Calculated properties

Within PBEsol, a ScRhPtIn(100) slab (No. 119) (12.8 Å thick) is found to have an electron work function of 4.07 eV.
Within r2SCAN+SOC, the (11-20) surface of LuAgSn (P63mc) (9.2 Å film) is found to have an electron work function of 3.97 eV.
The (11-20) surface of Au3Ag2In4 (P3m1) (6.7 Å film) was studied in HSE06, where its electron work function equals 4.24 eV.
a Zr5C4(10-11) slab (No. 166) (8.6 Å thick) was studied in HSE06, where its electron work function equals 3.28 eV.